Calculated properties

r2SCAN with HSE06 band edges predicts that O-site F (F_O) in Na4O8Pt3Ti (C2/m) (Wyckoff position 8j (0.04, 0.26, 0.32)) has a unpaired electrons (charge +1) of 0.00, a unpaired electrons (charge 0) of 1 and a unpaired electrons (charge -1) of 0.00. HSE06 hybrid DFT predicts that the F–Sc complex (F_N–Sc_Ga) in wurtzite GaN (P63mc) has a binding energy (positive if they attract) (F_N(+2) + Sc_Ga(0) → F_N–Sc_Ga(+2)) of 0.32 eV and a binding energy (positive if they attract) (F_N(0) + Sc_Ga(0) → F_N–Sc_Ga(0)) of 0.53 eV.